Relaxed structures from a DFT study of interstitial Na at the Te core of the 30° Shockley partial in CdTe (F-43m)

They can include metastable forms and reference structures, such as a clean host or a free molecule. Learned potentials proposed many of the starting structures, and made any amorphous part.

The defect in the dipole's cell (Cd288NaTe288, charge +1), relaxed in r2SCAN:
577
Lattice="24.8616 -22.7179 1.0841 23.4425 22.7179 -1.3517 0 0 18.5481" pbc="T T T"
Cd 33.178 11.869 -0.654
Cd 17.094 11.763 -0.559
Te 17.126 14.621 -0.55
Te 27.881 7.082 -0.453
Cd 22.486 7.991 -0.451
Cd 30.537 8.058 -0.524
Te 22.476 10.835 -0.487
Te 30.518 10.884 -0.544
Cd 25.153 11.793 -0.485
Te 25.176 14.633 -0.457
Cd 19.82 15.55 -0.469
Cd 27.852 15.603 -0.496
Cd 27.95 4.251 -0.36
Te 19.883 18.4 -0.385
Te 27.903 18.439 -0.409
Cd 22.579 19.363 -0.363
Te 30.877 -0.509 -0.128
Cd 25.512 0.462 -0.129
Cd 33.486 0.516 -0.127
Te 28.429 -4.267 0.073
Cd 23.032 -3.324 0.077
Cd 31.105 -3.348 0.11
Te 20.372 -4.262 0.173
Te 36.623 -4.21 0.204
Cd 36.6 -7.094 0.319
Te 17.78 -8.064 0.369
Cd 15.06 -3.258 0.439
Cd 12.422 -7.091 0.632
Cd 39.333 -3.389 0.61
Te 9.74 -8.03 0.747
Te 12.413 -4.275 0.751
Cd 7.14 -3.301 0.87
Te 39.592 -0.511 0.915
Te 47.59 -0.51 0.863
Cd 44.943 0.457 0.923
Te 7.262 -0.46 0.998
Cd 12.521 0.321 0.96
Cd 4.613 0.494 1.093
Te 4.867 3.328 1.319
Cd 7.573 4.267 1.338
Cd 39.951 4.371 1.33
Te 7.646 7.113 1.431
Te 39.927 7.172 1.417
Te 13.061 3.212 1.485
Cd 10.354 8.001 1.54
Cd 37.234 0.757 1.568
Te 37.249 3.51 1.642
Cd 34.533 8.127 1.635
Cd 13.063 11.796 1.635
Cd 15.767 4.316 1.717
Te 15.74 7.115 1.718
Te 34.53 10.938 1.654
Te 31.895 7.113 1.791
Cd 18.464 7.982 1.816
Te 18.443 10.833 1.771
Te 26.503 10.858 1.833
Cd 21.129 11.771 1.83
Cd 29.172 11.829 1.78
Te 21.158 14.618 1.85
Te 29.187 14.66 1.815
Te 21.261 3.282 1.923
Cd 31.93 4.293 1.872
Te 23.851 7.068 1.875
Cd 26.521 8.023 1.864
Cd 23.843 15.573 1.866
Te 23.902 18.415 1.949
Cd 26.587 19.391 1.92
Te 29.304 3.29 1.966
Cd 23.931 4.231 1.967
Te 26.875 -0.497 2.192
Te 34.87 -0.503 2.202
Cd 21.474 0.453 2.179
Cd 29.522 0.466 2.175
Na 15.5 1.091 2.205
Te 18.809 -0.467 2.296
Cd 24.395 -18.453 2.445
Te 24.391 -4.265 2.4
Te 32.499 -4.264 2.441
Cd 27.058 -3.331 2.381
Te 21.713 -19.434 2.521
Te 24.469 -15.618 2.533
Cd 27.152 -14.661 2.498
Te 27.177 -11.82 2.526
Cd 29.86 -10.883 2.533
Te 29.854 -8.036 2.495
Cd 24.462 -7.1 2.495
Cd 32.539 -7.124 2.543
Cd 35.188 -3.371 2.486
Cd 18.999 -3.306 2.477
Cd 19.176 -14.635 2.632
Te 35.24 -11.855 2.61
Cd 21.826 -10.868 2.581
Te 21.791 -8.04 2.566
Te 19.153 -11.819 2.683
Te 37.946 -8.05 2.653
Cd 16.435 -7.13 2.689
Te 16.381 -4.32 2.703
Cd 13.771 -10.857 2.862
Te 13.756 -8.044 2.935
Cd 40.646 -7.159 2.851
Te 40.7 -4.294 2.928
Cd 43.416 -3.376 3.02
Cd 8.416 -7.077 3.078
Cd 11.129 -3.256 3.089
Te 8.454 -4.251 3.177
Te 43.593 -0.527 3.231
Cd 40.983 0.507 3.24
Cd 8.631 0.482 3.312
Te 3.276 -0.483 3.398
Te 11.271 -0.445 3.356
Cd 0.623 0.471 3.454
Te 8.923 3.319 3.649
Te 41.181 3.309 3.632
Cd 38.587 8.111 3.748
Cd 11.667 4.152 3.796
Te 11.692 7.025 3.86
Te 35.899 7.21 3.943
Cd 35.852 4.416 3.974
Te 14.401 10.837 3.969
Cd 33.176 11.862 3.983
Te 17.165 3.219 4.104
Te 19.799 7.034 4.148
Cd 14.368 7.972 4.067
Cd 30.536 8.055 4.112
Te 30.515 10.881 4.093
Cd 17.091 11.761 4.088
Te 17.125 14.62 4.088
Cd 27.852 15.602 4.141
Te 33.282 3.319 4.197
Cd 19.858 4.183 4.216
Te 27.88 7.081 4.183
Cd 22.48 7.985 4.19
Te 22.474 10.831 4.15
Cd 25.151 11.79 4.153
Te 25.175 14.63 4.18
Cd 19.819 15.55 4.17
Te 27.904 18.437 4.228
Te 25.296 3.289 4.297
Cd 27.95 4.25 4.278
Te 19.883 18.4 4.253
Cd 22.579 19.363 4.274
Te 14.979 -0.687 4.548
Te 22.864 -0.494 4.494
Te 30.876 -0.51 4.506
Cd 25.516 0.461 4.493
Cd 33.486 0.515 4.509
Cd 28.398 -18.447 4.728
Te 28.428 -4.267 4.708
Cd 23.029 -3.325 4.714
Cd 31.104 -3.348 4.745
Te 25.708 -19.414 4.757
Cd 20.427 -18.449 4.847
Te 28.483 -15.605 4.812
Cd 31.173 -14.662 4.834
Cd 25.834 -10.88 4.845
Te 25.813 -8.041 4.815
Cd 28.489 -7.11 4.808
Te 20.37 -4.264 4.789
Te 36.622 -4.21 4.841
Cd 17.546 0.366 4.795
Te 20.472 -15.623 4.941
Cd 23.151 -14.659 4.857
Te 23.157 -11.827 4.894
Te 31.209 -11.813 4.854
Cd 33.904 -10.9 4.925
Te 33.915 -8.036 4.871
Cd 20.436 -7.093 4.883
Cd 17.808 -10.884 5.01
Te 17.78 -8.068 5.006
Cd 36.599 -7.094 4.957
Cd 15.096 -3.418 5.107
Te 15.121 -11.795 5.167
Cd 39.332 -3.389 5.247
Cd 12.414 -7.102 5.274
Te 9.735 -8.039 5.387
Te 12.406 -4.291 5.388
Cd 7.141 -3.299 5.511
Te 47.589 -0.51 5.497
Te 7.254 -0.46 5.616
Te 39.592 -0.511 5.552
Cd 44.942 0.457 5.559
Cd 4.61 0.497 5.721
Cd 12.781 0.363 5.905
Te 4.871 3.329 5.956
Cd 7.583 4.263 5.971
Cd 39.95 4.37 5.966
Te 13.034 3.228 6.132
Te 7.647 7.111 6.067
Te 39.927 7.17 6.053
Cd 37.233 0.755 6.204
Cd 10.358 7.989 6.178
Te 37.248 3.509 6.279
Cd 34.533 8.125 6.272
Te 34.53 10.935 6.292
Cd 13.062 11.8 6.278
Cd 15.751 4.094 6.417
Te 15.744 6.978 6.362
Te 31.895 7.113 6.428
Te 18.436 10.81 6.408
Cd 29.172 11.826 6.417
Cd 31.931 4.292 6.509
Te 23.854 7.072 6.513
Cd 18.418 7.953 6.459
Cd 26.525 8.024 6.5
Te 26.502 10.858 6.47
Cd 21.12 11.759 6.467
Te 21.155 14.609 6.486
Te 29.183 14.656 6.453
Cd 23.838 15.569 6.501
Te 21.256 3.287 6.561
Te 29.305 3.29 6.603
Cd 23.924 4.236 6.601
Te 23.9 18.412 6.585
Cd 26.584 19.391 6.555
Te 26.873 -0.494 6.824
Te 34.869 -0.504 6.838
Cd 21.582 0.469 6.827
Cd 29.521 0.466 6.809
Te 24.392 -4.265 7.034
Cd 27.058 -3.328 7.016
Te 18.962 -0.514 7.028
Cd 24.394 -18.454 7.081
Cd 27.152 -14.661 7.134
Te 29.853 -8.036 7.131
Cd 24.459 -7.101 7.13
Te 32.498 -4.263 7.077
Cd 19.028 -3.351 7.122
Cd 35.187 -3.372 7.123
Te 21.712 -19.433 7.157
Te 24.469 -15.619 7.169
Te 35.242 -11.863 7.248
Te 27.176 -11.82 7.163
Cd 21.825 -10.867 7.216
Cd 29.858 -10.884 7.17
Te 21.789 -8.039 7.198
Cd 32.538 -7.123 7.18
Cd 19.177 -14.637 7.269
Te 19.153 -11.822 7.32
Te 37.945 -8.049 7.292
Cd 16.449 -7.154 7.345
Te 16.415 -4.353 7.4
Cd 13.771 -10.862 7.5
Cd 40.645 -7.16 7.489
Te 13.761 -8.051 7.572
Te 40.699 -4.294 7.565
Cd 8.411 -7.082 7.717
Cd 43.414 -3.376 7.656
Cd 11.128 -3.269 7.731
Te 8.449 -4.261 7.814
Te 43.591 -0.527 7.867
Cd 8.591 0.49 7.935
Cd 40.982 0.507 7.878
Te 3.273 -0.483 8.029
Te 11.204 -0.472 8.053
Cd 0.621 0.472 8.089
Te 8.917 3.32 8.29
Te 41.18 3.309 8.269
Cd 38.587 8.107 8.385
Cd 11.668 4.145 8.451
Te 11.694 7.022 8.501
Cd 35.853 4.413 8.611
Te 35.898 7.208 8.58
Te 14.404 10.817 8.599
Cd 33.178 11.865 8.62
Cd 14.387 7.945 8.666
Cd 30.539 8.057 8.75
Te 30.518 10.883 8.73
Cd 17.089 11.754 8.721
Te 17.124 14.614 8.724
Te 17.192 3.215 8.765
Te 33.282 3.318 8.835
Te 19.806 7.044 8.781
Te 27.883 7.085 8.82
Cd 22.483 7.992 8.827
Te 22.475 10.836 8.788
Cd 25.152 11.793 8.79
Te 25.174 14.632 8.817
Cd 19.817 15.547 8.805
Cd 27.85 15.604 8.778
Te 14.914 -0.633 8.906
Te 25.299 3.293 8.93
Cd 19.851 4.194 8.867
Cd 27.951 4.254 8.913
Te 19.881 18.397 8.889
Te 27.901 18.438 8.864
Cd 22.576 19.362 8.909
Te 30.876 -0.509 9.142
Cd 25.551 0.468 9.146
Cd 33.486 0.515 9.144
Te 22.908 -0.493 9.161
Te 28.428 -4.266 9.343
Cd 17.444 0.385 9.31
Te 25.707 -19.413 9.393
Cd 28.398 -18.446 9.361
Te 28.482 -15.604 9.448
Cd 28.487 -7.109 9.444
Te 20.393 -4.282 9.445
Cd 23.043 -3.326 9.355
Cd 31.103 -3.347 9.382
Cd 20.426 -18.449 9.484
Cd 23.15 -14.66 9.493
Cd 31.174 -14.663 9.469
Te 23.156 -11.828 9.529
Te 31.209 -11.814 9.49
Cd 25.833 -10.88 9.482
Te 25.812 -8.041 9.45
Te 33.914 -8.036 9.508
Cd 20.447 -7.106 9.529
Te 36.622 -4.209 9.478
Te 20.471 -15.623 9.58
Cd 33.903 -10.9 9.558
Cd 36.598 -7.093 9.596
Cd 17.812 -10.901 9.654
Te 17.793 -8.087 9.658
Cd 15.076 -3.271 9.743
Te 15.122 -11.801 9.804
Cd 12.424 -7.098 9.909
Cd 39.332 -3.389 9.885
Te 9.741 -8.036 10.024
Te 12.421 -4.292 10.026
Cd 7.138 -3.297 10.142
Te 47.586 -0.511 10.132
Te 39.593 -0.511 10.19
Cd 44.94 0.457 10.195
Te 7.233 -0.458 10.252
Cd 4.593 0.498 10.359
Cd 12.889 0.32 10.546
Te 4.863 3.329 10.594
Cd 7.574 4.265 10.604
Cd 39.95 4.369 10.605
Te 7.647 7.113 10.703
Te 39.926 7.17 10.692
Cd 37.233 0.755 10.843
Te 13.05 3.21 10.776
Cd 10.358 7.995 10.808
Te 37.248 3.509 10.917
Cd 34.534 8.125 10.909
Te 34.531 10.935 10.928
Cd 13.067 11.788 10.905
Cd 15.757 4.112 11.037
Te 15.746 6.991 10.995
Te 18.437 10.812 11.044
Cd 31.931 4.293 11.146
Te 23.856 7.071 11.148
Te 31.896 7.113 11.065
Cd 18.422 7.954 11.089
Cd 26.524 8.025 11.137
Te 26.503 10.859 11.107
Cd 21.119 11.761 11.103
Cd 29.172 11.827 11.053
Te 21.153 14.61 11.123
Te 29.183 14.657 11.089
Cd 23.837 15.57 11.138
Te 21.264 3.289 11.199
Te 29.305 3.292 11.24
Cd 23.93 4.233 11.239
Te 23.896 18.412 11.222
Cd 26.58 19.39 11.19
Cd 21.531 0.463 11.447
Te 26.893 -0.496 11.474
Te 34.868 -0.502 11.476
Cd 29.536 0.469 11.452
Te 18.902 -0.503 11.57
Cd 24.394 -18.452 11.717
Te 24.401 -4.268 11.678
Te 32.496 -4.263 11.714
Cd 19.017 -3.33 11.746
Cd 27.065 -3.33 11.656
Te 21.712 -19.434 11.794
Te 24.468 -15.617 11.806
Cd 27.151 -14.661 11.77
Te 27.175 -11.819 11.799
Cd 29.858 -10.883 11.806
Te 21.799 -8.051 11.841
Te 29.851 -8.035 11.768
Cd 24.465 -7.102 11.771
Cd 32.536 -7.123 11.816
Cd 35.186 -3.369 11.759
Cd 19.177 -14.641 11.911
Te 35.241 -11.858 11.883
Cd 21.829 -10.877 11.856
Te 37.947 -8.056 11.926
Te 19.154 -11.826 11.967
Cd 16.442 -7.134 11.968
Te 16.4 -4.33 11.999
Cd 13.773 -10.866 12.136
Cd 40.645 -7.162 12.124
Te 13.764 -8.055 12.207
Te 40.7 -4.296 12.201
Cd 8.411 -7.081 12.349
Cd 43.415 -3.377 12.293
Te 8.444 -4.259 12.448
Cd 11.124 -3.276 12.353
Te 43.594 -0.528 12.506
Cd 40.984 0.506 12.515
Te 11.194 -0.47 12.642
Cd 8.581 0.505 12.556
Te 3.261 -0.484 12.667
Cd 0.611 0.472 12.727
Te 8.918 3.328 12.924
Te 41.182 3.309 12.907
Cd 38.588 8.11 13.024
Cd 11.67 4.16 13.061
Te 11.693 7.032 13.135
Cd 35.853 4.416 13.249
Te 35.899 7.21 13.219
Te 14.404 10.82 13.236
Cd 14.388 7.949 13.296
Cd 33.179 11.865 13.255
Te 17.195 3.235 13.402
Te 19.808 7.048 13.417
Cd 30.539 8.057 13.387
Te 22.476 10.838 13.424
Te 30.518 10.883 13.367
Cd 17.089 11.756 13.355
Cd 25.153 11.794 13.426
Te 17.125 14.616 13.361
Cd 19.818 15.548 13.443
Cd 27.85 15.603 13.413
Te 14.917 -0.63 13.507
Te 33.282 3.319 13.472
Cd 19.86 4.199 13.497
Te 27.883 7.083 13.457
Cd 22.485 7.994 13.46
Te 25.174 14.633 13.453
Te 19.882 18.398 13.527
Te 27.897 18.439 13.5
Cd 22.578 19.362 13.548
Te 25.298 3.292 13.571
Cd 27.951 4.253 13.551
Te 22.89 -0.494 13.777
Te 30.879 -0.508 13.789
Cd 25.536 0.465 13.775
Cd 33.489 0.516 13.787
Cd 17.449 0.407 13.863
Te 25.704 -19.413 14.031
Cd 28.394 -18.444 13.999
Te 28.431 -4.266 13.986
Cd 23.039 -3.324 13.99
Cd 31.106 -3.347 14.021
Cd 20.427 -18.451 14.122
Te 28.481 -15.603 14.086
Cd 23.152 -14.66 14.133
Cd 31.172 -14.662 14.103
Te 31.208 -11.813 14.127
Cd 25.835 -10.881 14.121
Te 25.815 -8.042 14.093
Te 33.914 -8.035 14.143
Cd 28.49 -7.11 14.084
Te 20.388 -4.285 14.063
Te 36.622 -4.209 14.113
Te 20.474 -15.625 14.219
Te 23.158 -11.828 14.174
Cd 33.902 -10.899 14.193
Cd 20.445 -7.11 14.159
Cd 36.598 -7.092 14.225
Cd 17.807 -10.88 14.29
Te 17.781 -8.065 14.292
Cd 15.079 -3.274 14.346
Te 15.122 -11.797 14.445
Cd 12.424 -7.102 14.538
Cd 39.332 -3.389 14.52
Te 12.424 -4.293 14.648
Te 9.741 -8.036 14.657
Cd 7.132 -3.294 14.772
Te 39.594 -0.511 14.827
Te 47.59 -0.511 14.776
Cd 44.943 0.455 14.835
Te 7.226 -0.454 14.877
Cd 12.834 0.364 15.044
Cd 4.583 0.499 14.992
Te 4.863 3.329 15.231
Cd 7.572 4.267 15.236
Cd 39.952 4.371 15.242
Te 7.643 7.113 15.341
Te 39.928 7.172 15.329
Te 13.045 3.222 15.399
Cd 10.352 7.997 15.441
Cd 37.236 0.757 15.481
Cd 34.533 8.128 15.546
Cd 13.061 11.803 15.533
Te 37.249 3.511 15.554
Te 15.744 6.987 15.63
Te 34.53 10.939 15.566
Cd 15.759 4.107 15.675
Te 31.895 7.114 15.703
Cd 18.421 7.957 15.721
Te 18.437 10.814 15.68
Te 26.502 10.858 15.744
Cd 21.121 11.761 15.74
Cd 29.172 11.824 15.69
Te 29.18 14.655 15.725
Te 21.257 3.29 15.841
Cd 31.931 4.294 15.783
Te 23.855 7.071 15.784
Cd 26.525 8.023 15.774
Te 21.155 14.611 15.761
Cd 23.839 15.57 15.776
Cd 26.585 19.392 15.83
Te 29.304 3.291 15.878
Cd 23.926 4.234 15.877
Te 23.901 18.413 15.86
Te 18.93 -0.539 16.107
Te 26.871 -0.494 16.113
Te 34.873 -0.503 16.116
Cd 21.559 0.47 16.081
Cd 29.519 0.467 16.09
Te 24.394 -4.265 16.315
Cd 27.06 -3.327 16.294
Te 21.712 -19.435 16.433
Cd 24.394 -18.454 16.356
Te 24.47 -15.619 16.445
Cd 27.152 -14.661 16.408
Te 27.177 -11.82 16.438
Cd 29.86 -10.884 16.443
Te 29.855 -8.036 16.407
Cd 24.461 -7.101 16.408
Te 32.499 -4.263 16.353
Cd 19.021 -3.375 16.376
Cd 35.189 -3.372 16.397
Cd 19.177 -14.635 16.545
Te 35.24 -11.857 16.52
Cd 21.827 -10.866 16.495
Te 21.791 -8.038 16.483
Cd 32.539 -7.123 16.453
Te 19.154 -11.819 16.598
Te 37.945 -8.046 16.56
Cd 16.431 -7.112 16.606
Te 16.38 -4.304 16.634
Cd 13.772 -10.858 16.775
Te 13.758 -8.045 16.847
Cd 40.646 -7.159 16.759
Te 40.7 -4.293 16.838
Cd 43.415 -3.376 16.93
Cd 8.408 -7.089 16.984
Cd 11.119 -3.331 16.983
Te 8.431 -4.265 17.08
Te 11.142 -0.492 17.142
Te 43.593 -0.528 17.143
Cd 8.521 0.523 17.2
Cd 40.984 0.507 17.152
Te 3.278 -0.483 17.315
Cd 0.625 0.47 17.369
Te 41.182 3.31 17.544
Te 8.918 3.332 17.564
Cd 11.671 4.166 17.685
Cd 38.588 8.112 17.66
Te 11.687 7.033 17.772
Cd 35.853 4.416 17.885
Te 35.899 7.211 17.855
Cd 14.368 7.986 17.895
Te 14.4 10.846 17.867
Te 19.805 7.045 18.05
Te 17.184 3.214 18.056
Te 33.282 3.319 18.109
Cd 19.857 4.197 18.142
Te 14.907 -0.584 18.209
Te 25.296 3.29 18.207
Te 22.858 -0.491 18.434
Cd 17.561 0.338 18.371
Cd 28.395 -18.445 18.637
Te 25.706 -19.414 18.668
Te 28.482 -15.604 18.724
Cd 31.172 -14.662 18.744
Te 25.814 -8.042 18.727
Cd 28.49 -7.11 18.719
Cd 20.427 -18.449 18.759
Cd 23.151 -14.659 18.769
Te 23.158 -11.827 18.808
Te 31.21 -11.814 18.765
Cd 25.835 -10.88 18.757
Cd 33.903 -10.897 18.831
Te 33.915 -8.034 18.782
Cd 20.438 -7.091 18.804
Te 20.473 -15.623 18.854
Cd 17.808 -10.88 18.922
Te 15.122 -11.794 19.08
